Simulation summary

Zr3ReIn2 (P4/mmm); r²SCAN; magnetic moment 0.00 μB per atom
N2SbTh2 (I4/mmm); GGA-PBE; magnetic moment 0.00 μB per atom
Na7P5O16 (P1); r²SCAN+rVV10; magnetic moment 0.00 μB per atom
Ta2H7SiAs3O18 (P1); r²SCAN; magnetic moment 0.00 μB per atom
Ni5Si3Sr2 (Ibam); r²SCAN+rVV10; magnetic moment 0.00 μB per atom
O4Sc2Zn (R3m); r²SCAN; magnetic moment 0.00 μB per atom
BrFNbO (C2); r²SCAN+rVV10; magnetic moment 0.00 μB per atom
rock salt cuprous bromide; HSE; magnetic moment 0.00 μB per atom
As2K4Zn (R-3m); r²SCAN+rVV10; magnetic moment 0.00 μB per atom
AsNaRb2 (P63/mmc); r²SCAN+rVV10; magnetic moment 0.00 μB per atom
Al2MgNi (Cmcm); r²SCAN; magnetic moment 0.00 μB per atom
WS4 (Cm); r²SCAN+rVV10; magnetic moment 0.00 μB per atom
BaFSbTe2 (Pmn21); r²SCAN+rVV10; magnetic moment 0.00 μB per atom
LiI·H2O (Pmm2); vdW-DF3-opt2; magnetic moment 0.00 μB per atom
K3CuAg2As2 (C2/m); r²SCAN; magnetic moment 0.00 μB per atom
ZnBeSi2O6 (R-3); r²SCAN+rVV10; magnetic moment 0.00 μB per atom
CaS3Si (Cmce); r²SCAN+rVV10; magnetic moment 0.00 μB per atom
BaH3Pd (Pm-3m); BEEF-vdW; magnetic moment 0.00 μB per atom
Mo2O9W (Amm2); r²SCAN+D4; magnetic moment 0.00 μB per atom
Au2Y3 (P4/mbm); DFT-LDA; magnetic moment 0.00 μB per atom
Ca2CuZn (Amm2); r²SCAN; magnetic moment 0.00 μB per atom
B2C2Tm (I4/mcm); r²SCAN (remark: 4f moments left out); magnetic moment 0.00 μB per atom
Hf2C (P-3m1); r²SCAN; magnetic moment 0.00 μB per atom
Ba2Pt2Yb (Immm); r²SCAN (remark: the magnetic order is undecided); magnetic moment 0.00 μB per atom
Au4CaCd2 (I4/mmm); r²SCAN+rVV10; magnetic moment 0.00 μB per atom
AlTiZn (Cmmm); r²SCAN; magnetic moment 0.00 μB per atom
Ti2CF2 (P-3m1); GGA-PBEsol; magnetic moment 0.00 μB per atom
CN4Ti2 (P-3m1); r²SCAN+rVV10; magnetic moment 0.00 μB per atom
CuInPr2 (Fm-3m); r²SCAN (remark: 4f moments left out; the magnetic order is undecided); magnetic moment 0.12 μB per atom
CIr7Tc2 (P-6m2); r²SCAN; magnetic moment 0.00 μB per atom
K3Nb(O2)4 (potassium tetraperoxoniobate) (I-42m); r²SCAN; magnetic moment 0.00 μB per atom
PbZrO3 (Pnma); r²SCAN+rVV10; magnetic moment 0.00 μB per atom